a-SiO2 with 4.1 OH/nm², reaction O-H* + SiMe3(NC4H8) → O-SiMe2(NC4H8)* + CH4 (first ligand exchange), 1.45 nm² cell | HSE06-D3(BJ)//r2SCAN+rVV10 (remark: not checked against measurements; one patch of a glass that a learned potential made; the reference surface relaxed to a lower form) | pre-reaction adsorption energy, negative when bound -1.22 eV | reaction energy after desorption of the gaseous product, relative to the separated reactants -1.80 eV | overall reaction energy at the best site found, separated reactants to separated products -2.31 eV | pre-desorption reaction energy, from separated reactants to adsorbed products -1.93 eV | ΔE_des of the gaseous product 0.13 eV
Si(111):H, reaction BCl3(g) + H* → BCl2* + HCl(g) (exchange with a surface group; the two bonds swap partners) at a surface Si atom, 1.15 nm² cell | HSE06-D3(BJ)//r2SCAN+rVV10 (remark: not checked against measurements) | reactant Ead (negative for exothermic adsorption) -0.34 eV | ΔE from infinitely separated reactants to infinitely separated products 0.47 eV | pre-desorption reaction energy E_rxn (vs. separated reactants) 0.27 eV | energy required to desorb the gaseous product 0.20 eV
clean Si(001)-2×1, with its top two layers of Ge, reaction Si2H6(g) → SiH3* + SiH3* (dissociative adsorption; the two halves go to neighbouring atoms of two dimers in one row) at whichever two nearby dimer atoms give the lowest path (bare Ge and bare Ge), 2.36 nm² cell | rev-vdW-DF2//r2SCAN+rVV10 (remark: not checked against measurements) | pre-reaction adsorption energy, negative when bound -0.48 eV | ΔE_rxn from the separated reactants to the product -1.37 eV | product energy referenced to the separated reactants, at the energetically preferred site found -1.60 eV
otherwise H-covered 4H-SiC(000-1) with bilayer steps, reaction SiHCl3(g) → SiHCl2* + Cl* (dissociative adsorption; SiHCl2 goes to the C atom and Cl to the Si atom) at an atom of a step's edge and a top atom bonded to it (bare Si and bare C), 2.62 nm² cell | rev-vdW-DF2//r2SCAN+rVV10 (remark: not checked against measurements) | pre-reaction adsorption energy, negative when bound -0.45 eV | ΔE_rxn from the separated reactants to the product -3.21 eV
0.5 ML O/Mo(110) in the (2×1) phase with O in threefold hollows, reaction SiMe3(NMe2) → SiMe3* + NMe2* (dissociative adsorption), 1.12 nm² cell | RPBE//r2SCAN+rVV10 (remark: not checked against measurements) | pre-reaction adsorption energy, negative when bound 0.90 eV | ΔE_rxn from the separated reactants to the product 0.50 eV | product energy referenced to the separated reactants, at the energetically preferred site found 0.13 eV
β-Si3N4(0001) surface with 6.0 NH2/nm² and 6.0 NH/nm², reaction N-H* + Mo(NtBu)2(NMe2)2 → N-Mo(NtBu)2(NMe2)* + HNMe2 (first ligand exchange), 1.50 nm² cell | r2SCAN+rVV10 (remark: not checked against measurements) | pre-reaction adsorption energy, negative when bound -0.80 eV | reaction energy after desorption of the gaseous product, relative to the separated reactants -0.68 eV | pre-desorption reaction energy, from separated reactants to adsorbed products -0.56 eV
fluorinated α-Al2O3(0001), with 15.3 F per nm², ligand transfer F* + GeCl4 → Cl* + GeFCl3, which hands Cl to a top Al atom (originally bonded to 3 O and 3 F), 1.37 nm² cell | RPBE//r2SCAN+rVV10 (remark: not checked against measurements) | binding energy of the reactant on the surface before reaction (negative if bound) 0.16 eV | reaction energy from the separated reactants to the separated products, in the surface's lowest form found 1.39 eV
Ge(110), with one H on each top Ge atom, etch step (*Ge)(*GeH)2GeH + HBr(g) → (*Ge)(*GeH)2GeBr + H2(g) (HBr replacing H), 1.36 nm² cell | HSE06-D3(BJ)//r2SCAN+rVV10 (remark: not checked against measurements) | initial-state adsorption energy Ead (negative for binding) -0.22 eV | relative energy of the separated products (separated reactants = 0) -0.92 eV | energy change on forming the adsorbed products from the separated reactants -0.36 eV